DFT results

Calculations on SrMnIn4 (Cmcm) with r2SCAN meta-GGA yield a nearest neighbours (Mn–In) of 2.75 Å, a nearest neighbours (In–In) of 2.95 Å and a nearest neighbours (Sr–In) of 3.35 Å.